First-principles data

gaseous Ti(C5Me5)(OMe), name: methoxo(pentamethylcyclopentadienyl)titanium
functional: ωB97M-V//ωB97X-D3(BJ)
remark: not checked against measurements; spin-contaminated
EA_v: 0.04 eV

gaseous RuO2F, name: fluorodioxoruthenium
functional: ωB97M-V//ωB97X-D3(BJ)
remark: not checked against measurements; spin-contaminated
EA_v: 2.87 eV

gaseous SiClI, name: chloroiodosilylene
functional: B2GP-PLYP-D3(BJ)//ωB97X-D3(BJ)
remark: not checked against measurements
EA_v: 1.19 eV
electron affinity (adiabatic): 1.49 eV
vertical detachment energy of the anion: 1.62 eV

gaseous NiI(NH2), name: amidoiodonickel
functional: r2SCAN-D4//ωB97X-D3(BJ)
remark: not checked against measurements; probably a little low, as the bonds to iodine come out too short
EA_v: 1.97 eV
vertical detachment energy of the anion: 2.01 eV

gaseous TaI3, name: tantalum triiodide
functional: B2GP-PLYP-D3(BJ)//ωB97X-D3(BJ)
remark: not checked against measurements; a ground state's spin is unsure; probably a little low, as the bonds to iodine come out too short
EA_v: 1.61 eV

gaseous SiF2, name: silicon difluoride
functional: CCSD(T)//ωB97X-D3(BJ)
remark: not checked against measurements
EA_v: 0.13 eV
vertical detachment energy of the anion: 0.43 eV

gaseous CHBr, name: bromomethylene
functional: PBE0-D3(BJ)//ωB97X-D3(BJ)
remark: not checked against measurements; a ground state's spin is unsure
EA_v: 1.32 eV
electron affinity (adiabatic): 1.59 eV

gaseous SiOBr2, name: dibromooxosilicon
functional: PBE0-D3(BJ)//ωB97X-D3(BJ)
remark: not checked against measurements
EA_v: 0.70 eV
electron affinity (adiabatic): 2.08 eV
vertical detachment energy of the anion: 3.24 eV